[GLLB-SC] K2PtC2 [P-3m1, #164], (0001)-plane biaxial strain: +2% (remark: doubtful: the differences between the cells may be largely numerical noise or rounding): directionally averaged hole effective mass (harmonic mean) = 0.570 mₑ